Relaxed structures from a DFT study of the recoil ejection of Cl from the surface of Si0.5Ge0.5(100)-(2×1), with one H on each dimer atom, then modified (H replaced by Cl: 0.8 per nm²)

They can include metastable forms, forms that only their symmetry keeps from distorting, and reference structures, such as a clean host or a free molecule. Many lattices were held, and may come from another functional. Learned potentials proposed many of the starting structures, and made any amorphous part.

A slab (1 Cl, 28 Ge, 23 H and 28 Si atoms), relaxed in r2SCAN with the first 32 atoms held:
80
Lattice="11.0667 0 0 0 11.0667 0 0 0 25" pbc="T T F"
H 3.598 0.842 2.015
H 9.121 0.841 2.006
H 4.704 1.916 2.021
H 10.257 1.954 2.036
H 0.807 3.582 2.037
H 6.372 3.599 2.017
H 1.93 4.685 2.029
H 7.483 4.721 2.046
H 9.133 6.326 2.044
H 3.584 6.371 2
H 4.724 7.489 2.036
H 10.237 7.505 2.044
H 0.831 9.102 2.049
H 6.342 9.119 2.042
H 1.928 10.234 2.017
H 7.467 10.225 2.018
Ge 2.767 0 2.959
Ge 8.3 0 2.959
Si 0 2.767 2.959
Ge 5.533 2.767 2.959
Ge 2.767 5.533 2.959
Si 8.3 5.533 2.959
Si 0 8.3 2.959
Si 5.533 8.3 2.959
Si 1.383 1.383 4.343
Ge 6.917 1.383 4.343
Si 4.15 4.15 4.343
Ge 9.683 4.15 4.343
Si 1.383 6.917 4.343
Si 6.917 6.917 4.343
Ge 4.15 9.683 4.343
Ge 9.683 9.683 4.343
Si 2.722 2.808 5.67
Si 0.053 5.512 5.704
Ge 5.536 5.533 5.727
Ge 2.754 8.278 5.748
Si 8.259 8.3 5.69
Si 5.549 11.047 5.722
Ge 0.002 0.042 5.766
Ge 8.335 2.739 5.791
Ge 4.114 1.388 6.991
Ge 9.665 6.897 6.992
Si 1.366 4.123 7.134
Si 6.938 4.163 7.072
Si 1.4 9.703 7.072
Si 9.719 1.397 7.236
Ge 4.164 6.919 7.231
Ge 6.908 9.664 7.18
Ge 5.532 2.777 8.379
Si 8.278 5.547 8.374
Ge 11.044 8.327 8.377
Si 2.77 11.059 8.373
Si 0.042 2.759 8.585
Ge 2.73 5.485 8.621
Si 5.535 8.307 8.658
Ge 8.338 11.065 8.65
Si 1.46 1.286 9.837
Ge 9.632 4.227 9.867
Si 6.986 6.84 9.863
Ge 1.295 6.989 9.937
Si 9.777 9.615 9.933
Si 4.081 9.779 9.856
Ge 6.825 1.442 9.954
Ge 4.226 4.077 9.969
Si 4.988 0.458 11.133
Si 6.068 5.082 11.138
Si 10.524 6.054 11.138
Ge 8.792 7.79 11.141
Ge 2.267 8.878 11.147
Si 0.509 10.593 11.087
Ge 3.252 2.182 11.171
Ge 7.777 3.324 11.191
H 5.343 0.036 12.517
H 5.722 5.503 12.526
H 0.164 11.012 12.476
H 2.822 2.525 12.613
H 8.195 2.98 12.637
H 8.388 8.139 12.589
H 2.668 8.529 12.597
Cl 11.008 5.498 13.081
